DFT results

Task: estimate the ωB97M-V//r2SCAN+rVV10 with a CCSD(T) cluster correction result for the etch step (*O)3Si(OH) + HF(g) + H2O(g) → (*O)2SiF(OH) + *OH + H2O(g) (HF breaking the Si-O back bond, with H2O as the proton's relay) on α-cristobalite SiO₂(101) with 4.9 ≡Si-OH per nm² (one OH per surface Si bearing it) (1.63 nm² cell) (remark: not checked against measurements; a better way to the gas may need less).
Answer: product desorption energy 0.45 eV